Computed values

gaseous Os(OH)2, name: dihydroxoosmium by ωB97M-V//ωB97X-D3(BJ) (remark: a ground state's spin is unsure; not a one-electron transition, so may not be a spectrum's first strong band) → Os 5d contribution to the orbital from which the electron is removed in vertical ionisation 99 %, r$_{rms}$ of the orbital vacated on vertical ionisation 1.1 Å